ordered Ga0.5Al0.5Sb (space group P3m1, no. 156) was studied in DFT-PBEsol (remark: doubtful: the gap is so narrow that the bands may be crossed or inverted), where its calculated E_gap equals 0.14 eV.